acidic Ta–O hydrolysis (cluster: TaO(OH)2-OTaO(OH)2, model for: Ta2O5, etchant: aq. H3O⁺), hydrolysis reaction, 3 additional explicit waters, etchant concentration 1 mol/L by LC-ωPBE-D3(BJ)/SMD//B3LYP-D4 (remark: this method missed its lab check; the metal has fewer neighbors than in many solids, so may react far more easily than its film; the metal may hold too few waters; ωB97M-V's barriers on metals are below measured ones; forms with a further bridge, which can be much lower, were left out) => ΔG‡(25 °C, largest rise from reactants or any earlier minimum) 78.2 kJ mol⁻¹, lg(k/s⁻¹) per bond from Eyring theory at 25 °C and c(etchant) = 1 mol/L -0.9
cleavage of the Si–Cl bond by water, assisted by H3PO4, in the Si(SiH3)3–Cl cluster model of halogen-etched silicon in aqueous solution, microsolvated by 3 extra waters, 1 mol/L etchant, associative route by r²SCAN-D4/SMD//B3LYP-D4 (remark: this method missed its lab check) => ΔG‡(25 °C, largest rise from reactants or any earlier minimum) 44.7 kJ mol⁻¹, lg(k/s⁻¹) per bond from Eyring theory at 25 °C and c(etchant) = 1 mol/L 5.0
H3PO4 attack on Si(OH)3-OH in water with cleavage of the Si-O bond, microsolvated by 3 extra waters, 1 mol/L etchant, associative route by DLPNO-CCSD(T)/CBS//B3LYP-D4 plus ωB97M-V/SMD solvation (remark: this method missed its lab check) => ΔG‡(25 °C, largest rise from reactants or any earlier minimum) 68.3 kJ mol⁻¹, lg(k/s⁻¹) per bond from Eyring theory at 25 °C and c(etchant) = 1 mol/L 0.8
Ge–O bond cleavage in Ge(OH)3-OGe(OH)3 (GeO2 cluster model) by acetic acid in aqueous solution, microsolvated by 3 extra waters, 1 mol/L etchant, associative route by LC-ωPBE-D3(BJ)/SMD//B3LYP-D4 (remark: this method missed its lab check) => ΔG‡(25 °C, largest rise from reactants or any earlier minimum) 50.4 kJ mol⁻¹, lg(k/s⁻¹) per bond from Eyring theory at 25 °C and c(etchant) = 1 mol/L 4.0
aqueous cleavage of the Si-O bond of Si(CH3)(OH)2-OSiH3 (a cluster model of a low-k organosilicate) by water (helped by NH4⁺), 3 extra explicit H2O, [etchant] = 1 M, associative alternative to the lowest pathway found by ωB97M-V/C-PCM//B3LYP-D4 (remark: this method missed its lab check) => ΔG‡(25 °C, largest rise from reactants or any earlier minimum) 132.2 kJ mol⁻¹
Ge–Si bond oxidation in Ge(SiH3)(OH)2-SiH3 (SiGe cluster model) by aqueous H2O2, stepwise oxidative pathway, 1 M etchant, 3 added explicit waters by ωB97M-V/C-PCM//B3LYP-D4 (remark: this method missed its lab check; ωB97M-V's barriers for Ge and SiGe are far above those from measured etch rates) => ΔG‡(25 °C, largest rise from reactants or any earlier minimum) 86.0 kJ mol⁻¹, lg(k/s⁻¹) per bond from Eyring theory at 25 °C and c(etchant) = 1 mol/L -2.3
Si–Ge bond oxidation in SiH(SiH3)2-GeH3 (SiGe cluster model) by aqueous H2O2, stepwise oxidative pathway, 1 M etchant, 3 added explicit waters by PBE0-D3(BJ)/SMD//B3LYP-D4 (remark: this method missed its lab check; ωB97M-V's barriers for Ge and SiGe are far above those from measured etch rates) => ΔG‡(25 °C, largest rise from reactants or any earlier minimum) 122.9 kJ mol⁻¹, lg(k/s⁻¹) per bond from Eyring theory at 25 °C and c(etchant) = 1 mol/L -8.7
the aqueous cleavage of the Si-O bond of Si(OSiH3)F2-OSiH3 (a cluster model of SiO2) by two HF, 3 further explicit waters, etchant at 1 mol/L, its parts already together, associative path by PBE0-D3(BJ)/SMD//B3LYP-D4 (remark: this method missed its lab check) => ΔG‡(25 °C, largest rise from reactants or any earlier minimum) 56.2 kJ mol⁻¹, log10 of the per-bond transition state theory rate in s⁻¹ at 25 °C with 1 M preformed etchant complex 2.9
cleavage of the Si–N bond of the silicon nitride cluster model SiF3-NHSiH3 by H2SO4 in aqueous solution, with 3 extra water molecules treated explicitly, 1 mol L⁻¹ preassembled etchant, via an associative pathway by PBE0-D3(BJ)/SMD//B3LYP-D4 (remark: this method missed its lab check; rough, as its top isn't a saddle; ωB97M-V's Si-N barriers are far below those from measured etch rates) => largest free energy barrier at 25 °C measured from the reactants or any preceding on- or off-pathway minimum 43.8 kJ mol⁻¹, log10 of the per-bond transition state theory rate in s⁻¹ at 25 °C with 1 M preformed etchant complex 5.1
wet-etch reaction in which HF in water breaks the Si-Si bond of silicon modeled as a Si(OH)3-SiH3 cluster, 3 extra explicit H2O, [etchant] = 1 M, associative alternative to the lowest pathway found by r²SCAN-D4/SMD//B3LYP-D4 (remark: this method missed its lab check) => ΔG‡(25 °C, largest rise from reactants or any earlier minimum) 72.9 kJ mol⁻¹
aqueous-phase F⁻ attack that cleaves the Si–N bond of the SiN_x model cluster SiF3-NH2, microsolvated by 3 extra waters, 1 mol/L etchant, associative route by DLPNO-CCSD(T)/CBS//B3LYP-D4 plus ωB97M-V/SMD solvation (remark: this method missed its lab check; rough, as its top isn't a saddle; ωB97M-V's Si-N barriers are far below those from measured etch rates) => ΔG‡(25 °C, largest rise from reactants or any earlier minimum) 44.7 kJ mol⁻¹, lg(k/s⁻¹) per bond from Eyring theory at 25 °C and c(etchant) = 1 mol/L 5.0
aqueous cleavage of the B-O bond of B(OH)2-OSi(OH)3 (a cluster model of borosilicate glass) by H2O2 (keeping its O-O bond), microsolvated by 3 extra waters, 1 mol/L etchant, associative route by ωB97M-V/C-PCM//B3LYP-D4 (remark: this method missed its lab check) => ΔG‡(25 °C, largest rise from reactants or any earlier minimum) 68.8 kJ mol⁻¹, lg(k/s⁻¹) per bond from Eyring theory at 25 °C and c(etchant) = 1 mol/L 0.7